DFT results

r2SCAN gives TaVNiIr (Pmmm) a ρλ along the worst axis of 12.0 ×10⁻¹⁶ Ω m².
r2SCAN+rVV10 shifted to the HSE06 gap predicts that Cs2GeOSeS (C2/m, #12) has a n(0) of 1.88, an ε_inf of 3.55, a refractive index n (λ = 589 nm) of 1.94, a birefringence in the long-wavelength limit of 0.219, an optical birefringence at 589 nm of 0.258 and a νd of 22.